Computed values

At the rev-vdW-DF2 level, trigonal TaSeTe (P3m1) shows a mean density of states in a window of roughly ±0.2 eV centred on E_F of 0.625 states/eV per atom and a mean Fermi speed of 4.645 10⁵ m/s.
At the DFT (PBEsol) level, a (100) film of ScAuAg (≈9 Å thick, Ag → Pd substitution at the outermost Ag sites) shows a mean density of states in a window of roughly ±0.2 eV centred on E_F of 0.713 states/eV per atom.
At the DFT (PBEsol) level, the (100) surface of TaRh (Pmma) (6.8 Å film) shows a mean density of states in a window of roughly ±0.2 eV centred on E_F of 1.236 states/eV per atom.
According to DFT (PBEsol), the orthorhombic Sr₂Au₂Bi (110) surface (Cmmm) (film thickness 9.0 Å) has a mean density of states in a window of roughly ±0.2 eV centred on E_F of 0.364 states/eV per atom.
At the HSE06 hybrid DFT level, the tetragonal Mn₄CuAl₅ (110) surface (P4/mmm) (film thickness 3.9 Å) shows a mean density of states in a window of roughly ±0.2 eV centred on E_F of 0.328 states/eV per atom, an electron spin polarization in an energy window around E_F of -36.35 % and a highest spin moment of any atom of 3.871 μB.
At the TM level, monoclinic ordered InAs₀.₄Sb₀.₆ (C2/m) shows a mean density of states in a window of roughly ±0.2 eV centred on E_F of 0.535 states/eV per atom.
At the rMS-RPBEl level, the orthorhombic AuAg₃ (001) surface (Cmcm) (film thickness 9.4 Å) shows a mean density of states in a window of roughly ±0.2 eV centred on E_F of 0.246 states/eV per atom.
According to r2SCAN+SOC, the tetragonal ordered Ba₀.₅Sr₁.₅Zn (110) surface (P4mm) (film thickness 8.3 Å) (remark: doubtful) has a mean density of states in a window of roughly ±0.2 eV centred on E_F of 1.024 states/eV per atom.